* TeO$_{2}$ (C2), (100) in-plane biaxial strain of +1.5%: r2SCAN meta-GGA lattice parameter a 7.561 angstrom, lattice parameter b 4.729 angstrom, c-axis lattice parameter 5.443 angstrom, calculated density 5.476 g/cm³, mean nearest-neighbour (NN) spacing 1.886 angstrom, min. Te–1NN distance 1.850 angstrom [measured: unstrained TeO2 (α, P41212): density = 6.02 g/cm³]